* Pt5Cu (Cmmm), (010) surface, 5.8 Å film: DFT-r2SCAN electronic density of states near the Fermi level (within about 0.2 eV) 1.232 states/eV per atom
* PbN3Br (Pnma): DFT-r2SCAN atomic volume 19 Å³ per atom
* Ag2In3 (110) surface (C2/m), 9.0 Å thick film: DFT-r2SCAN (remark: doubtful) electronic density of states near the Fermi level (within about 0.2 eV) 0.331 states/eV per atom
* Sc4SiPS2 (100) surface (I-4m2), 13.1 Å thick film: MACE-MPA-0 (machine-learned potential) surface energy γ 0.7 J m⁻²